{"compound": "polar orthorhombic hafnium(IV) oxide", "space_group": "Pca21, orthorhombic", "system": "pair made of a Sc-for-Hf substitution and a N-for-O substitution, charge +3, spin 1/2, on the O site with 3 Hf at a mean 2.10 Å, about C1 symmetry, nucleus: O with 4 Hf at 2.11 to 2.34 Å, 3.61 Å from the atom with the most spin", "method": "HSE06", "remark": "the electron may be partly the host's own", "¹⁷O hyperfine coupling (A_xx + A_yy + A_zz)/3 [MHz]": -3.22, "anisotropic part b of the ¹⁷O hyperfine interaction (A∥ = a_iso + 2b) [MHz]": -1.59, "quadrupolar coupling constant χ of oxygen-17 [MHz]": 0.93, "quadrupole asymmetry parameter": 0.57, "net unpaired spin inside the atomic Voronoi polyhedron [electrons]": 0.009, "net p-electron spin within the atom's projector augmented-wave sphere [electrons]": 0.007}